Calculated properties

[r2SCAN ΔSCF on r2SCAN+rVV10 geometries] NH-terminated TiN(111) (1 ML of NH on the sites of the next N layer), C atom (in C7H13N2Ti; bonded to 3 H and N; one of 2 alike) of the adsorbed product of the step N-Ti(C5H5)(NMe2)2* + NH3 → N-Ti(C5H5)(NH2)(NMe2)* + HNMe2 (earlier: TiCp(NMe2)3 binds at N-H and loses NMe2 as HNMe2), adsorbate coverage of 1.08 per nm² (remark: not checked against measurements; an idealized termination; the product may have lower forms; the hole is probably overscreened in this small cell): core-level C 1s binding-energy shift (relative to C bonded to 3 H and N in gaseous TiCp(NMe2)3, after adding the adsorbate-free surface's work function) = -1.77 eV, final-state (screening) part of the C 1s shift (relative to C bonded to 3 H and N in gaseous TiCp(NMe2)3, after adding the adsorbate-free surface's work function) = -1.42 eV